Calculated properties

formula; space group; system; experimental value; method; result
B2MnO8Si2; P-1; -; -; PBEsol+DMFT at 600 K; magnetic ions' share of the states at the poorer edge of the gap by DMFT, taken as 0 if there is no gap or a wide band sets it 71 %
Cu2Mg2O3; P-4m2; -; -; r2SCAN; formation energy -1.9 eV/atom
Ba3Ni2O5; Cmce; -; -; r2SCAN+U; "density 5.76 g/cm³; energy above competing phases 133 meV/atom"
MgO4SnZr; P21/c; -; -; r2SCAN+rVV10; formation energy -2.8 eV/atom
anti-CdI2-type dititanium oxide; P-3m1; -; density = 5 g/cm³ (hexagonal, X-ray density); r2SCAN; "density 5.11 g/cm³; energy above competing phases 6 meV/atom; cohesive energy 6.05 eV/atom; states at Fermi level 0.31 per eV per atom"
Ta5Si6; P4/mbm; -; -; r2SCAN; magnetic moment 0.0 μB/atom
CaZr3P4; R-3m; -; -; r2SCAN; "density 4.59 g/cm³; energy above competing phases 8 meV/atom; cohesive energy 5.60 eV/atom; states at Fermi level 0.29 per eV per atom"
HfSe2Zr; Pmma; -; -; r2SCAN+rVV10; "shear modulus 74 GPa; Young's modulus 185 GPa"
BIrSc; C2/m; no spin; -; r2SCAN; "density 10.21 g/cm³; cohesive energy 6.61 eV/atom; states at Fermi level 0.397 per eV per atom"
CrH7K2Mn; Pbcn; -; -; a learned potential, on a structure that the potential relaxed and DFT didn't; "volume by a learned potential, on a structure that it relaxed and DFT didn't 13.96 Å³ per atom; formation energy by a learned potential, on a structure that it relaxed and DFT didn't -0.081 eV per atom; energy above rivals by a learned potential, on a structure that it relaxed and DFT didn't 57 meV per atom"
SiW5; P4/mmm; -; -; r2SCAN; calculated band gap 0.0 eV
rhombohedral bismuth(III) selenide; -; -; band gap = 0.3 eV (298 K); r2SCAN+rVV10; calculated least direct gap 0.61 eV
HfNiSi(210) surface; Pnma; no spin; -; r2SCAN; surface energy 2.2 J/m2
Sr3Al5P; Amm2; -; -; r2SCAN; volume 26 Å³/atom
CrFe9Mn6Ti6Zr2; R-3m; -; -; r2SCAN; "largest atomic moment 2.69 μB; magnetisation 0.83 T; size of the spin polarisation at Fermi level 15 %"
Mg2SiO4; P-421m; -; -; r2SCAN; magnetic moment 0.0 μB/atom
Hf3N3Y; R3m; -; -; r2SCAN; volume 14 Å³/atom
B2Cr5; P4/mbm; -; -; r2SCAN; volume 11 Å³/atom
FePdRu2; P-6m2; -; -; r2SCAN; bulk modulus 235 GPa
zinc-blende AlAs; F-43m; -; -; r2SCAN+rVV10; magnetic moment 0.0 μB/atom
Sr2YSbO6; P21/c; -; -; diffusion Monte Carlo on cohesion (with LDA's fixed nodes); cohesive energy by diffusion Monte Carlo 5.77 eV per atom
BiSSc2; R-3m; -; -; r2SCAN; formation energy -1.4 eV/atom
LaCu3Sb2; P-3m1; -; -; r2SCAN+rVV10; volume 20 Å³/atom
CoHfN3Y; Pmmn; -; -; r2SCANh; "largest atomic moment 2.23 μB; magnetisation 0.00 T"